{"compound": "methylated amorphous SiO₂ as a model for SiOCH, with 2.8 Si–CH₃ nm⁻² and 1.4 OH nm⁻²", "system": "reaction AlH3(NMe3) → AlH3* + NMe3 (AlH3(NMe3) = trihydrido(trimethylamine)aluminium) at a full inhibitor layer of (dimethylamino)trimethylsilane (bound by SiMe3(NMe2) + H* → SiC3H9* + C2H7N; 0.7 per nm²), 1.45 nm² slab cell, gas phase at 10 Pa", "method": "transition-state theory on r²SCAN+rVV10", "remark": "not checked against measurements; no saddle was found; one patch of a glass that a learned potential made; the products lie above the transition state; the slab may have a lower form; with estimated vibrations", "log10 of the probability of reaction per gas-surface collision at 250 °C": -8.0}
{"compound": "clean TiN(100)", "system": "reaction [C8H17S]* + Mo(CO)6 → [C8H17S]Mo(CO)5* + CO at a full inhibitor layer of 1-octanethiol (bound by OctSH → C8H17S* + ½ H2; 5.6 per nm²), less one molecule per cell,, 1.78 nm² slab cell, gas phase at 10 Pa", "method": "transition-state theory on r²SCAN+rVV10", "remark": "not checked against measurements; from a constrained structure, not a true saddle; the reference layer relaxed to a lower form; with estimated vibrations", "log10 of the probability of reaction per gas-surface collision at 250 °C": -31.9}